DFT results

- orthorhombic GaInS2(100) slab (Pmn21), thickness t = 7.5 Å: PBEsol electron affinity 4.52 eV
- Zn2SnSiN4 (Pc): PET-MAD-S 1.6 (machine-learned potential) compression modulus 170 GPa
- orthorhombic Zn3Hg2S4Se(010) slab (Imm2), thickness t = 7.9 Å: SCAN electron affinity 4.31 eV
- CoB (cobalt monoboride), (100) surface slab, t ≈ 8 Å, outermost Co atoms replaced with Mn: PBE magnetic moment 0.55 μ_B/atom
- monoclinic CrMoW2N4(010) slab (Cm), thickness t = 7.1 Å: PBEsol DOS near E_F (about ±0.2 eV) 0.575 states/eV per atom, spin polarization around the Fermi energy -6.35 %, largest on-site spin moment 1.178 μ_B
- monoclinic GeSiO4 (P21), neutral vacancy on the oxygen sublattice (site 1 of 4), calculated in a cell of 24 atoms: PBEsol avg. 1NN radial relaxation around the defect (+ outward, − inward) -0.286 Å, maximum host-atom displacement 0.562 Å
- Sc3In2N5 (C2/m): PBE (remark: doubtful: it includes the strain energy of another functional's geometry) formation enthalpy -0.97 eV/atom
- orthorhombic AlCu3(100) slab (Pmmn), thickness t = 6.4 Å: PBE WF 4.78 eV
- GaBP2 (P3m1), (11-20) surface, 7.1 Å film: HSE06@PBE theoretical direct band gap 1.934 eV
- rock-salt CsCl (Fm-3m), (110) surface, 9.7 Å film: PBEsol average nearest-neighbor distance 3.318 Å, film thickness measured between the outermost atomic centers 7.140 Å, minimum distance between any two atoms 3.312 Å
- GaAlNSb (P2221): optB86b-vdW cell volume per atom 18.7 Å3/atom
- Ga4As3P (P-43m): PBE cell volume per atom 23.3 Å3/atom
- WSi2 (tungsten disilicide), (110) surface slab, t ≈ 11 Å, outermost W atoms replaced with Nb: PBEsol average nearest-neighbor distance 2.579 Å, geometric thickness (center to center of the outermost atoms) 9.151 Å, nearest-neighbour distance from a substitution site to the rest of the slab 2.604 Å
- cubic CdMg3(111) slab (Pm-3m), thickness t = 5.0 Å: LDA average nearest-neighbor distance 3.059 Å, film thickness measured between the outermost atomic centers 2.656 Å, minimum distance between any two atoms 3.055 Å
- CdIn2Se4 (P-42m): PBEsol formation enthalpy -0.53 eV/atom
- trigonal Mg2SrN2 (P-3m1), antimony-on-magnesium substitution, 5.56% Sb doping: PBE a 3.662 Å, c-axis lattice parameter 6.449 Å, average distance from the impurity site to the 4 nearest atoms 2.288 Å, ΔV_atom/V_atom 2.075 %
- orthorhombic CaGe(001) slab (Cmcm), thickness t = 3.9 Å: PBE (remark: doubtful: it includes the strain energy of another functional's geometry) surface energy 0.72 J m-2
- tetragonal NbTiCN (P4/mmm), neutral titanium on the niobium site, 32-atom simulation cell, with respect to the elemental phases: r²SCAN (remark: doubtful: it includes the strain energy of another functional's geometry) E_form -1.22 eV
- orthorhombic TiHfSi4 (Amm2), gallium-on-silicon substitution (site 3 of 4), 12.5% Ga doping: PBEsol a 3.608 Å, b lattice parameter 3.611 Å, c-axis lattice parameter 13.88 Å, average distance from the impurity site to the 8 nearest atoms 2.658 Å, ΔV_atom/V_atom 0.966 %
- rhombohedral WTiC2(11-20) slab (R-3m), thickness t = 7.6 Å: revPBE WF 3.98 eV
- Ga2TeSe, two-dimensional crystal: PBE+D3(BJ) (remark: doubtful) electron affinity 3.59 eV
- tetragonal Ti2ZrPb3O9 (P4mm), lithium-on-lead substitution (site 3 of 3), site fraction 1/6: PBE substitutional energy 0.11 eV
- orthorhombic VZrSi4 (F222): PET-OMAD-S (machine-learned potential) cell volume per atom 14.4 Å3/atom
- thortveitite-type In2Ge2O7 (C2/m), (110) surface, 16.0 Å film: TPSS (remark: doubtful: it includes the strain energy of another functional's geometry) surface energy 0.85 J m-2
- tetragonal Al3CuGd(100) slab (I4mm), thickness t = 8.3 Å: PBEsol magnetic moment 1.44 μ_B/atom
- In2ScGaAl4O12 (P1): PBEsol cell volume per atom 11.2 Å3/atom
- tetragonal InScN2(001) slab (I41/amd), thickness t = 6.8 Å: PBEsol electron affinity 3.74 eV
- AgHF2 (R-3m), (11-20) surface, 7.4 Å film: PBEsol electron affinity 4.17 eV
- Hg2SSe (P3m1), (11-20) surface, 8.7 Å film: PBEsol+D3 surface energy 0.37 J m-2
- trigonal Sn7Si (P3m1), neutral vacancy on the silicon sublattice, 32-atom cell, Si-rich growth conditions: PBE+D3 (remark: doubtful) E_form 0.52 eV
- Al2PAs (P3m1), neutral Al vacancy (next to 3 As and 1 P), 36-atom cell, from the pure elements: AM05 (remark: doubtful: it includes the strain energy of another functional's geometry) E_form 4.14 eV
- orthorhombic Co2MnWP2 (Pmn21): PBE DOS near E_F (about ±0.4 eV) 0.734 states/eV per atom, spin polarization around the Fermi energy 1.10 %, largest on-site spin moment 2.687 μ_B